initially bare Ru(0001), after adsorbing 5.3 I per nm², 0.76 nm² cell by r2SCAN+rVV10 (remark: this method missed its lab check on level shifts) -> E_vac − EF 4.17 eV, work function change relative to the unmodified surface -0.91 eV
Mo2C (Pbcn), ζ-Fe2N-type structure, axes a < c < b, in tension along [100], other stresses relaxed by r2SCAN meta-GGA -> σ_true (tension, ε = 1%) 3.21 GPa, σ_true (tension, ε = 2.5%) 7.47 GPa, σ_true (tension, ε = 5%) 13.2 GPa, σ_true (tension, ε = 7.5%) 17.8 GPa, σ_true (tension, ε = 10%) 21.1 GPa, σ_true (tension, ε = 12.5%) 23.3 GPa
first transition state for Ge–O bond cleavage in Ge(OH)3-OGe(OH)3 (GeO2 cluster model) by H3PO4 in water, 6 further explicit waters, etchant at 1 mol/L, associative path; at this point: Ge-O forms by B3LYP-D4/C-PCM -> interatomic distance r(Ge-O) for the bond to the departing group 1.777 Å, absolute value of the imaginary frequency 103 1/cm, interatomic distance r(Ge-O) for the developing bond 2.430 Å, angle between the incoming and leaving groups at the reaction center 82 °
(0001) surface of β-Si3N4 bearing 6.0 OH and 6.0 NH per square nanometer, band of the O-H stretch of hydrogen-bonded OH bonded to Si (the higher in wavenumber of 2 such; 2 modes per cell) at the reacting site after the step O-H* + Hf(NMe2)4 → O-Hf(NMe2)3* + HNMe2, computational cell 1.5 nm² in area by rev-vdW-DF2 (remark: not checked against measurements; the product may have lower forms) -> IR band intensity per simulation cell (electric field along the surface normal) 28 km/mol
am-Ta2O5 with a surface OH concentration of 4.7 per nm², surface Ta atom (bonded to 5 O, and to N of the adsorbate; 3.7 Å below the adsorbate-free surface's top heavy atom) beside intact adsorbed SiMe3(NMe2), at a coverage of 0.79/nm² by PBEsol ΔSCF on r2SCAN+rVV10 geometries (remark: its lab check passed, but had no case like this; one small patch, and a learned potential made the glass; the surface is metastable, as it has a lower form; at best metastable, as a reacted form is lower; less sure for a transition metal in a compound) -> Ta 4f7/2 CLS relative to the substrate component -0.28 eV
amorphous In-Zn oxide (In:Zn = 1:3), O atom (bonded to 1 In and 3 Zn; 2.93 Å from the defect) at an O vacancy holding two H (charge +2; as one H on metal and a hydroxyl; the missing O was bonded to 4 Zn; nearest metals Zn at 1.9 Å, Zn at 1.9 Å, Zn at 2.1 Å, Zn at 3.2 Å and Zn at 3.4 Å) by HSE06 on r2SCAN geometries (remark: such values missed their lab check; a learned potential made the glass; the sign means little, as η is near 1) -> electric quadrupole coupling constant C_Q of the O-17 nucleus 2.29 MHz
a-Ga-Zn-O (cation ratio Ga:Zn = 1:5), O atom (neighbours Ga at 1.89 Å (which has 4 O), Zn at 1.96 Å (4 O), Zn at 2.08 Å (5 O), Zn at 2.23 Å (4 O)), defect-free, melt-quenched sample 3, broadened by 1 eV, energy scale aligned to the experimental peak of ZnO by LAK with a full core hole on r2SCAN geometries (remark: such values missed their lab check; a learned potential made the glass) -> X-ray absorption onset E_onset at the O K edge (0.25 Mb criterion) 532.28 eV, centroid energy of the O K-edge absorption spectrum between 528 and 548 eV 538.28 eV, energy of the 1st of 2 peaks in the oxygen K-edge X-ray absorption spectrum 534.7 eV, O K-edge photoabsorption peak location (no. 2 of 2) 545.1 eV
wurtzite-type GaN with calcium substituted on 16.7% and hafnium on 16.7% of the cation sites, (0001) epitaxial film, biaxial strain of 0%, alloy modelled by one Ga32Ca8Hf8N48 SQS, spatially uniform P reversal passing through hexagonal BN-like layers by DFT (PBEsol) (remark: not checked against measurements) -> ferroelectric switching barrier 317.4 meV per formula unit, energy of the switched state relative to the initial state, with the dopant sites unchanged -1.8 meV per formula unit, switched charge density along c divided by two (Ps) 114.4 μC cm⁻²